DFT results

PBEsol gives RhTa₄ in I4/m a density of states within about 0.2 eV of the Fermi energy of 0.661 states/eV per atom. WC predicts that AgF₆V in C2/m (+2% strain along [010], no Poisson relaxation) has a computed E_g of 1.0 eV. r2SCAN+SOC gives Zr5Ru in Cmmm a density of states within about 0.2 eV of the Fermi energy of 0.977 states/eV per atom. HSE06 predicts that B1 HfN (under biaxial strain of +2% in the (111) plane, other dimensions fixed) has a computed E_g of 0.0 eV. Measurements on unstrained HfN (Fm-3m) find a band gap of 0 eV (a metal, no gap). HSE06 gives AgAuIn₂Te₄ in Fmm2 (remark: doubtful: it includes the strain energy of another functional's geometry) an E_mix (ref. AuInTe₂ and AgInTe₂, both I-42m) of -5.179 meV per atom. r2SCAN+rVV10 predicts that GaLiTe₂ in P3m1 has a density of states within about 0.2 eV of the Fermi energy of 0.140 states/eV per atom. mBEEF gives O₄RuTa in Cmmm a density of states within about 0.2 eV of the Fermi energy of 0.288 states/eV per atom, a spin polarisation in the vicinity of the Fermi level of -77.21 % and a maximum site-projected spin moment of 0.842 μB. PBEsol gives 33R-CSi (ε_biax = +1% in the (11-20) plane) a strain energy E_s of 3.493 meV per atom and an average in-plane normal stress (+ tensile, − compressive) of 5.345 GPa. r²SCAN predicts that TaAsSe in Pbcm has a density of states within about 0.4 eV of the Fermi energy of 0.500 states/eV per atom, an isotropic shear modulus μ (Hill approximation) of 59.47 GPa, a Young's modulus (Voigt–Reuss–Hill average) of 154.5 GPa, an isotropic Poisson ratio (VRH) of 0.299, a speed of sound (longitudinal, polycrystalline) of 4.645 km/s and a v_t (polycrystal) of 2.489 km/s. revTPSS predicts that BiBr₆KNa₂ in R3 has a reciprocal of the direction-averaged inverse hole effective mass of 3.453 m₀. PET-MAD-S 1.6 (machine-learned potential) gives Au₂CuSbSe₄ in I-42m a c44 of 10.87 GPa, a highest Gamma-point phonon wavenumber of the calculated cell of 187.6 1/cm, an isotropic Poisson ratio (VRH) of 0.431, a speed of sound (longitudinal, polycrystalline) of 3.174 km/s, a v_t (polycrystal) of 1.101 km/s and a Debye temperature Θ_D from the average sound velocity of 126.8 K. PBEsol predicts that SiTiV in I4/mmm has a frequency of the lowest Γ-point optical mode (negative values denote imaginary frequencies) of 138.7 1/cm, an e-ph resistivity at 300 K (I ∥ ab) of 33.61 μΩ cm, a phonon resistivity ρ_ph parallel to c at T = 300 K of 59.52 μΩ cm, an electron-phonon coupling parameter of 0.535 and an electron mean free path λ (300 K) of 3.052 nm. r2SCAN+D4 gives Bi₃In₄O₁₂Sb in Pm (remark: doubtful: it includes the strain energy of another functional's geometry) an E_mix (ref. BiInO₃ and SbInO₃, both Pnma) of 3.168 meV per atom. HSE06 gives B₄NPSb₂ in R3m (remark: without LO-TO splitting) a highest Γ-point phonon frequency of 989 1/cm. r2SCAN+rVV10 gives Br₄OTlW in C2/m (under biaxial strain of +1.6% in the (100) plane, other dimensions fixed) (remark: doubtful: two programs disagree under rVV10) a strain energy E_s of 6.388 meV per atom. PBEsol gives InGa5Bi6 in P3m1 (at 2 GPa) a mean atomic volume of 31 Å^3/atom. LC-ωPBE predicts that Ca₂F₂GeTe₂ in P-4m2 has a computed E_g of 5.3 eV. HSE06 gives Rb2CaThSe4 in P2/m a computed lowest direct bandgap of 2.823 eV. PET-MAD-S 1.6 (machine-learned potential) gives Ge₂HfO₈Si in Cmm2 an isotropic shear modulus μ (Hill approximation) of 145.6 GPa, a Young's modulus (Voigt–Reuss–Hill average) of 364.9 GPa, an isotropic Poisson ratio (VRH) of 0.253, a speed of sound (longitudinal, polycrystalline) of 8.030 km/s, a v_t (polycrystal) of 4.615 km/s and a Debye temperature Θ_D from the average sound velocity of 715.2 K. r²SCAN gives Ag8Al in I4/mmm (+3% biaxial strain in the (110) plane, other dimensions held) (remark: without LO-TO splitting) a highest Γ-point phonon frequency of 169 1/cm. PET-OMat-S (machine-learned potential) gives AgPdSn in Imm2 a frequency of the lowest Γ-point optical mode (negative values denote imaginary frequencies) of 102.1 1/cm. optB88-vdW gives Mo₂S₂Se₄Ta in P3m1 a density of states within about 0.2 eV of the Fermi energy of 0.500 states/eV per atom. PBEsol predicts that Br₆ScSnTl in P312 has a conduction-band effective mass of 2.56 m₀. r²SCAN predicts that InAl4P5 in Cm has a mean atomic volume of 21 Å^3/atom. optB86b-vdW gives ScInSb2Te6 in Imm2 (remark: doubtful: it includes the strain energy of another functional's geometry) a formation enthalpy of -0.3 eV per atom. PBEsol gives Al₃As₂InP₂ in Pmm2 a formation enthalpy of -0.4 eV per atom. PBEsol gives ClLi₄N in R-3m (ε_biax = +1% in the (0001) plane) (remark: doubtful) a reciprocal of the direction-averaged inverse hole effective mass of 0.960 m₀. HSE06 predicts that BaC₂ in C2/c has an average distance from the Ba site to its 10 nearest neighbors of 3.204 Å. MACE-MPA-0 (machine-learned potential) predicts that Au₂InMg₃ in P4/mmm (remark: without LO-TO splitting) has a highest Γ-point phonon frequency of 244 1/cm. LDA gives CaFe2As2 in P-3m1 (remark: not the ground state; doubtful) a mean atomic volume of 17 Å^3/atom. r2SCAN+D3(BJ) predicts that Ga₂InSeTe₂ in Cm (ε_biax = -3% in the (001) plane) has a mean atomic volume of 30 Å^3/atom. MACE-MPA-0 (machine-learned potential) gives CFe₆Ga₂ in P4/mmm (remark: without LO-TO splitting) a highest Γ-point phonon frequency of 579 1/cm.